{"compound": "bixbyite In2O3", "space_group": "Ia-3", "system": "Os on In's site, charge +1, spin 1, on the In site with 6 O at a mean 2.18 Å, about Ci symmetry, nucleus: Os with 6 O at 1.99 to 2.05 Å, part of the defect and with the most spin", "method": "HSE06 hybrid DFT", "remark": "transition-metal guests' couplings missed their lab check; much of the isotropic part may be the PAW potential's error; the PAW potential made test molecules' isotropic parts too large; the orbital term is left out, and may be large; the isotropic part lacks core polarization; in a test radical the isotropic part was over 25% off the all-electron value", "¹⁸⁹Os A-tensor principal component of least magnitude [MHz]": -251, "osmium-189 hyperfine tensor eigenvalue with the second-largest absolute value [MHz]": -365, "largest-magnitude principal value of A(¹⁸⁹Os) [MHz]": -379}
{"compound": "Ge dangling-bond centre with two Ge and one Si neighbours near the interface of SiO2 and relaxed Si0.25Ge0.75(001)", "system": "0.5 Å into the Si0.25Ge0.75 from interface 2, total charge 0, reaction: Ge• + NH3 → Ge-NH2 + H", "method": "HISS + transition-state theory with a kT/h prefactor", "remark": "one path at one site in one model; the bonds that change differ from those named; the released atom ends up bonded, not free; an end point may not be fully relaxed; not checked against measurements", "log10 kr (s⁻¹, ZPE-corrected, T = 125 °C)": 5.8, "log10 kr (s⁻¹, ZPE-corrected, T = 400 °C)": 9.0}
{"compound": "cubic Y2O3", "system": "N_O–F_O complex, charge -1, spin 1/2, about C1 symmetry, nucleus: O with 4 Y at 2.21 to 2.30 Å, 4.56 Å from the atom with the most spin", "method": "r2SCAN on HSE06 geometries", "remark": "this charge is never the stable one; the sign means little, as η is near 1", "CQ(¹⁷O) [MHz]": 1.16}
{"compound": "diffusion of the interstitial H along the Σ19 (331)[1-10] symmetric tilt grain boundary in diamond-cubic Si", "system": "charge 0", "method": "r2SCAN meta-GGA", "remark": "not checked against measurements; a filled level lies in the conduction band, so the defect's own charge may not be the cell's", "Em along [1-10] [eV]": 0.52, "migration barrier along the easiest direction, referenced to bulk [eV]": 0.13, "migration barrier in the easiest direction minus the bulk's, plus the segregation energy [eV]": -0.31}